Simulation summary

| crystal | system | method | remark | elastic constant C44 [GPa] | elastic constant C55 [GPa] | elastic constant C66 [GPa] |
|---|---|---|---|---|---|---|
| polar o-HfO2 with 6.25% of the cations replaced by Ti | one Hf30Ti2O64 quasi-random supercell as a single-domain (111) film, equibiaxial strain of 0%, Voigt axes set with 1 on the long axis and 3 on the polarization vector counted from the fluorite structure | r²SCAN | not checked against measurements | 93 | 82 | 131 |
| polar o-ZrO2 with 6.25% of the cations replaced by Ti | one Zr30Ti2O64 quasi-random supercell as a single-domain (001) film, equibiaxial strain of +1%, Voigt axes set with 1 on the long axis and 3 on the polarization vector counted from the fluorite structure | r2SCAN+rVV10 | not checked against measurements | 80 | 67 | 106 |
| polar orthorhombic (Pca21) ZrO2 with Y on 6.25% of the cation sites and compensating vacancies on 1.56% of the O sites, with the dopants filling adjacent cation planes in turn, normal to the polar phase's c axis | stress-free, Zr30Y2O63 cell, single domain, axis 1 the long one and 3 along the polarization as counted from fluorite | GGA-PBEsol | not checked against measurements | 69 | 67 | 99 |
| polar orthorhombic (Pca21) HfO2 with Ce on 12.5% of the cation sites | (111) film at -2% biaxial strain, one quasi-random Hf28Ce4O64 cell, single domain, axis 1 the long one and 3 along the polarization as counted from fluorite | DFT-LDA | not checked against measurements | 90 | 94 | 132 |